Simulation summary

formula; functional; remark; exchange-mechanism migration barrier of the adatom at the surface [eV]
Al adatom (single) on Al(111), top layer Al_3Pb in composition; RPBE; "not checked against measurements; a lower route may have been missed; the adatom is metastable, as it's lower once it enters or rearranges the surface; the added element's arrangement is assumed"; 0.522